First-principles data

Formula, Symmetry, Case, Method, Remark, Formation energy [eV]
Ti5Te8, C2/m, "neutral Ti interstitial, 26-atom cell, Te-rich", optB88-vdW, doubtful: it includes the strain energy of another functional's geometry, 1.68